Compound & Symmetry & System & Functional & Largest Ag–ligand distance in the first coordination shell [Å] & ΔV/V_0 [%] \\
\hline
orthorhombic AgNS2 & Imm2, orthorhombic & under an applied pressure of 8 GPa & r²SCAN+D3(BJ) & 2.114 & -15.58 \\
Pt2NiAg2Cu7 & Pmmm & at 8 GPa & DFT (PBEsol) & 2.705 & -3.949 \\